Calculated properties

Crystal & Symmetry & Method & ΔE_mix vs. Pmn21 Mg4STe3 and Pmn21 Mg4SeTe3 [meV/atom] \\
\hline
monoclinic ordered MgSe0.125S0.125Te0.75 & No. 6 & SCAN+rVV10 & 0.711 \\